Calculated properties

compound, symmetry, system, method, remark, result
δ-LiAlO2, -, "(110) surface plane, 9.6 Å film", LAK, -, VBM depth below vacuum 6.02 eV
ordered MgZr0.5Ti0.5, P4mm, "(110) surface plane, 8.4 Å film", SCAN+rVV10, doubtful: it includes the strain energy of another functional's geometry, γ_surf 1.46 J/m^2